First-principles data

When Sc5O2 in C2/c, no. 15 is calculated with r2SCAN meta-GGA (remark: the crystal is unstable), the −ΔE_rxn with solid Ni is 1.30 eV per Ni atom.
We ran r2SCAN meta-GGA on HfTaC2 in R-3m and found that its −ΔE_rxn with solid Ni is 0.00 eV per Ni atom and its mass of Ni taken up in step 1 relative to initial sample mass is 0.0 %.